| formula | space group | system | functional | remark | result |
|---|---|---|---|---|---|
| cubic scandium oxide | Ia3̄ | H-Mg pair (Hᵢ–Mg_Sc), charge 0, on the Sc site with 6 O at 2.08 to 2.16 Å, atom: O with 3 Sc at 2.05 to 2.13 Å and 1 Mg at 2.09 Å, 2.1 Å from the defect | PBEsol ΔSCF on r²SCAN geometries | such values missed their lab check | ΔE_B(O 1s) relative to the perfect crystal -0.26 eV |
| amorphous In-Ga-Zn oxide (In:Ga:Zn = 2:3:1) | - | O atom (of a hydroxyl; neighbours Ga at 1.96 Å (which has 5 O), Ga at 2.09 Å (5 O), In at 2.19 Å (6 O); H at 0.989 Å; 0.99 Å from the defect) at interstitial H (charge +1; as a hydroxyl; nearest metals Ga at 2.6 Å, Ga at 2.6 Å, In at 2.7 Å, Zn at 2.8 Å and Ga at 2.8 Å) | HSE06 ΔSCF on r²SCAN geometries | a learned potential made the glass; includes a lasting rearrangement of the glass; without the cell's charged background, about 0.2 eV higher per unit of positive charge | oxygen 1s core-level binding energy minus its mean value in the film without defects 1.24 eV |
| non-crystalline In-Zn oxide of metal composition In:Zn = 2:1 | - | O atom (of a hydroxyl; neighbours Zn at 1.99 Å (which has 4 O), In at 2.15 Å (5 O), Zn at 2.32 Å (5 O); H at 0.987 Å; 0.99 Å from the defect) at interstitial H (charge +1; as a hydroxyl; nearest metals Zn at 2.3 Å, Zn at 2.4 Å, In at 2.7 Å, Zn at 2.9 Å and In at 2.9 Å) | r²SCAN ΔSCF | a learned potential made the glass; without the cell's charged background, about 0.2 eV higher per unit of positive charge | oxygen 1s core-level binding energy minus its mean value in the film without defects 1.80 eV |
| amorphous SiO2 on amorphous InGaZnO4 | - | O atom (bonded to 2 Ga at 1.85 to 1.86 Å and 1 Zn at 2.14 Å; 3.2 Å from the defect's centre; 3.5 Å into the amorphous InGaZnO4 from the interface) at an O vacancy with added S (charge 0; 0.7 Å into the amorphous InGaZnO4 from the interface) in a stack | PBEsol ΔSCF on HSE06 geometries | atoms' shifts narrowly missed their lab check; one small model of the interface | O 1s binding energy shift relative to the average inside the defect-free amorphous InGaZnO₄ 0.06 eV; O 1s initial-state shift with respect to the average binding energy in the interior of the amorphous InGaZnO₄ without the defect -0.06 eV; O 1s final-state shift, referenced to the mean peak position in the interior of the pristine amorphous InGaZnO₄ 0.12 eV |
| amorphous Al2O3 on amorphous InGaZn4O7 | - | added O atom (bonded to 2 Al at 1.80 to 1.86 Å and 1 Ga at 2.02 Å; 0.6 Å into the amorphous Al2O3 from the interface) at interstitial O (charge -2; 0.6 Å into the amorphous Al2O3 from the interface) in a stack | r²SCAN ΔSCF on HSE06 geometries | atoms' shifts narrowly missed their lab check; one small model of the interface; includes a wider rearrangement of the stack | O 1s binding energy shift relative to the average inside the defect-free amorphous Al₂O₃ -1.64 eV |
| (101) face of alpha-cristobalite SiO₂ carrying 4.9 hydroxyls per square nanometre as single silanols | - | O atom (in C6H15O6Si; bonded to C and Si; accepting an H bond from O; one of 3 alike) of the adsorbed product of the step O-Si(OEt)3* + O3 → O-Si(OEt)2(OCHMe-OOOH)* (earlier: Si(OEt)4 binds at O-H and loses OEt as EtOH), surface coverage 0.61 nm⁻² | r²SCAN ΔSCF on r²SCAN+rVV10 geometries | not checked against measurements; the product may have lower forms | ΔBE(O 1s) vs. O bonded to C and Si in TEOS(g) 0.84 eV; initial-state part of the O 1s shift (relative to O bonded to C and Si in gaseous Si(OEt)4) 1.53 eV; final-state (screening) part of the O 1s shift (relative to O bonded to C and Si in gaseous Si(OEt)4) -0.69 eV |
| a-HfO₂ on a-In₃GaZn₂O₈ | - | O atom (bonded to 1 H at 0.96 Å and 3 Hf at 2.12 to 2.73 Å; bonded to the added H; 1.6 Å into the amorphous HfO2 from the interface) at interstitial H (charge +1; 0.7 Å into the amorphous HfO2 from the interface) in a stack | r²SCAN ΔSCF on HSE06 geometries | atoms' shifts narrowly missed their lab check; one small model of the interface | O 1s core-level shift relative to the same atom in the defect-free structure 2.36 eV |
| amorphous phase of In-Ga-Zn-O with 3:2:1 cation stoichiometry | - | O atom (of a hydroxyl; neighbours Ga at 2.04 Å (which has 5 O), In at 2.23 Å (6 O), In at 2.32 Å (6 O); H at 0.969 Å; 0.97 Å from the defect) at interstitial H (charge -1; as a hydroxyl; nearest metals Ga at 2.5 Å, In at 2.7 Å, In at 2.9 Å, In at 2.9 Å and In at 3.0 Å) | HSE06 ΔSCF on r²SCAN geometries | a learned potential made the glass; it may ionize in a larger cell; metals trap two of the electrons, and in HSE06 such forms are almost never as stable as charge +1; includes a lasting rearrangement of the glass; without the cell's charged background, about 0.2 eV higher per unit of positive charge | oxygen 1s core-level binding energy minus its mean value in the film without defects 1.75 eV |
| non-crystalline In-Ga oxide of metal composition In:Ga = 2:1 | - | O atom (of a hydroxyl; neighbours In at 2.18 Å (which has 5 O), In at 2.18 Å (6 O); H at 0.968 Å; 0.97 Å from the defect) at interstitial H (charge -1; as a hydroxyl; nearest metals In at 2.5 Å, In at 2.6 Å, In at 2.7 Å, Ga at 2.8 Å and Ga at 3.1 Å) | HSE06 ΔSCF on r²SCAN geometries | a learned potential made the glass; metals trap two of the electrons, and in HSE06 such forms are almost never as stable as charge +1; includes a lasting rearrangement of the glass; without the cell's charged background, about 0.2 eV higher per unit of positive charge | oxygen 1s core-level binding energy minus its mean value in the film without defects 1.43 eV |
| non-crystalline Ga-Zn oxide of metal composition Ga:Zn = 2:1 | - | O atom (neighbours Ga at 1.84 Å (which has 4 O), Ga at 1.90 Å (4 O), Ga at 1.93 Å (4 O); 2.56 Å from the defect) at an O vacancy holding one H (charge +1; as H on metal; the missing O was bonded to 2 Ga and 1 Zn; nearest metals Ga at 1.9 Å, Zn at 2.0 Å, Ga at 2.5 Å, Ga at 2.5 Å and Zn at 3.5 Å) | HSE06 ΔSCF on r²SCAN geometries | not checked against measurements; a learned potential made the glass; includes a lasting rearrangement of the glass; without the cell's charged background, about 0.2 eV higher per unit of positive charge | oxygen 1s core-level binding energy minus its mean value in the film without defects 1.03 eV |
| hydroxylated (001) surface of anatase TiO₂ with 4.7 terminal OH groups per nm² | - | O atom (in C2H3O2; bonded to C, and to Ti of the surface) of the adsorbed product of the step OH* + AcOH → OAc* + H2O, surface coverage 0.78 nm⁻² | HSE06 ΔSCF on r²SCAN+rVV10 geometries | not checked against measurements; the real surface's full reconstruction is left out; the product may have lower forms | O 1s binding energy shift relative to O bonded to C in gas-phase AcOH -0.77 eV |
| hafnon (hafnium silicate) | - | P-La pair (PSi–LaHf), charge 0, atom: O with 1 P at 1.55 Å and 2 Hf at 2.20 to 2.30 Å, 1.5 Å from the defect | HSE06 ΔSCF on r²SCAN geometries | such values missed their lab check | ΔE_B(O 1s) relative to the perfect crystal 1.10 eV |
| amorphous phase of In-Ga-Zn-O with 1:3:2 cation stoichiometry | - | O atom (neighbours Ga at 1.78 Å (which has 4 O), In at 2.04 Å (5 O), In at 2.13 Å (5 O)), defect-free, melt-quenched sample 8 | r²SCAN ΔSCF | not checked against measurements; a learned potential made the glass | oxygen 1s core-level binding energy minus its mean value in the film without defects -0.46 eV |
| Mo(110), with half a layer of O in threefold hollows (2×1) | - | O atom (in C12H27HfO3; bonded to C and Hf; one of 3 alike) of reacted Hf(OtBu)4 (split into C12H27HfO3 (on O) and C4H9O (on Mo)), coverage 0.55 per nm² | PBEsol ΔSCF on r²SCAN+rVV10 geometries | not checked against measurements; other products may be lower | core-level O 1s binding-energy shift (relative to O bonded to C and Hf in gaseous Hf(OtBu)4, after adding the adsorbate-free surface's work function) -0.23 eV |
| clean, dimerized Si₀.₅Ge₀.₅(100) with p(2x2) dimer buckling | - | O atom (bonded to H and O) of intact adsorbed H2O2, surface coverage 0.82 nm⁻² | HSE06 ΔSCF on r²SCAN+rVV10 geometries | not checked against measurements; one random arrangement of the alloy; at best metastable, as a reacted form is lower; less sure, as electrons probably drifted into a level that the hole pulls down | O 1s BE shift (ref. O bound to H and O in H₂O₂ gas) -3.16 eV |
| amorphous In-Ga-Zn oxide (In:Ga:Zn = 1:3:6) | - | O atom (neighbours Ga at 1.92 Å (which has 5 O), Zn at 1.97 Å (5 O), Zn at 1.98 Å (4 O), Zn at 2.08 Å (4 O)), defect-free, quenched sample 5 | HSE06 ΔSCF on r²SCAN geometries | not checked against measurements; a learned potential made the glass | oxygen 1s core-level binding energy minus its mean value in the film without defects -0.12 eV |
| pristine GaN(101̄0) | - | O atom (in C5HF6O2; bonded to C, and to Ga of the surface; O-C 1.32 Å, O-surface Ga 1.87 Å) of reacted hexafluoroacetylacetone (enol) (split into C5HF6O2 (on Ga and N) and H (on N)), surface coverage 1.01 nm⁻² | HSE06 ΔSCF on r²SCAN+rVV10 geometries | not checked against measurements; other products may be lower | shift in O 1s binding energy from O bonded to C in gaseous Hhfac -2.27 eV |
| monoclinic HfO₂(1̄11) hydroxylated to 2.3 bridged and 2.3 terminal OH groups/nm² | - | O atom (in C11H19O2; bonded to C, and to Hf of the surface; accepting an H bond from O; one of 2 alike) of reacted 2,2,6,6-tetramethyl-3,5-heptanedione (enol) (split into C11H19O2 (on Hf) and H (on O)), surface coverage 0.57 nm⁻² | PBEsol ΔSCF on r²SCAN+rVV10 geometries | not checked against measurements; other products may be lower | core-level O 1s binding-energy shift (relative to O bonded to C in gaseous Hthd) -0.37 eV |
| amorphous phase of In-Ga-Zn-O with 2:1:3 cation stoichiometry | - | O atom (neighbours Ga at 1.85 Å (which has 4 O), In at 2.03 Å (4 O), In at 2.18 Å (5 O); 2.21 Å from the defect) at an O vacancy (charge +2; the missing O was bonded to 3 In and 1 Ga; nearest metals In at 2.2 Å, In at 2.3 Å, In at 2.5 Å, Ga at 2.6 Å and Ga at 3.1 Å) | HSE06 ΔSCF on r²SCAN geometries | not checked against measurements; a learned potential made the glass; without the cell's charged background, about 0.2 eV higher per unit of positive charge | oxygen 1s core-level binding energy minus its mean value in the film without defects 0.51 eV |
| bare Pt(111) | - | O atom (bonded to Mo) of intact adsorbed MoO2Cl2, coverage 0.94 per nm² | RPBE ΔSCF on r²SCAN+rVV10 geometries | not checked against measurements; partly dissociated, with a bond stretched by over 18% | O 1s binding energy shift relative to O bonded to Mo in gas-phase MoO₂Cl₂ (work function of the adsorbate-free surface added) -3.14 eV |
| non-crystalline Ga-Zn oxide of metal composition Ga:Zn = 1:2 | - | O atom (of a hydroxyl; neighbours Ga at 2.04 Å (which has 5 O), Zn at 2.08 Å (4 O); H at 0.979 Å; 0.98 Å from the defect) at interstitial H (charge +1; as a hydroxyl; nearest metals Ga at 2.4 Å, Zn at 2.5 Å, Zn at 2.6 Å, Zn at 2.8 Å and Ga at 2.9 Å) | LAK ΔSCF on r²SCAN geometries | a learned potential made the glass; includes a lasting rearrangement of the glass; without the cell's charged background, about 0.2 eV higher per unit of positive charge | oxygen 1s core-level binding energy minus its mean value in the film without defects 1.12 eV |
| bare bixbyite In2O3(111) | - | O atom (in HO2; bonded to O, and to 2 In of the surface) of reacted H2O2 (split into HO2 (on In) and H (on O)), coverage 0.56 per nm² | r²SCAN ΔSCF on r²SCAN+rVV10 geometries | not checked against measurements; other products may be lower; less sure, as electrons probably drifted into a level that the hole pulls down | O 1s BE shift (ref. O bound to H and O in H₂O₂ gas) -3.60 eV; final-state (screening) part of the O 1s shift relative to O bonded to H and O in gaseous H₂O₂ -3.23 eV |
| amorphous Ga2O3 | - | O atom (neighbours Ga at 1.84 Å (which has 4 O), Ga at 1.87 Å (4 O), Ga at 1.94 Å (4 O)), defect-free, quenched sample 7 | r²SCAN ΔSCF | not checked against measurements; a learned potential made the glass | oxygen 1s core-level binding energy minus its mean value in the film without defects 0.79 eV |
| amorphous InGaZnO4 with 6.9 OH per nm² | - | O atom (in C3H7AlO; bonded to C and Al, and to Ga of the surface) of the adsorbed product of the step O-H* + O-AlMe(OiPr)* → (O)2Al(OiPr)* + CH4 (earlier: AlMe2(OiPr) monomer binds at O-H and loses Me as CH4), coverage 0.86 per nm² | HSE06 ΔSCF on r²SCAN+rVV10 geometries | not checked against measurements; one small patch, and a learned potential made the glass; the surface is metastable, as it has a lower form; the product may have lower forms | O 1s BE shift (ref. O bound to C and Al in DMAI vapor) 0.24 eV |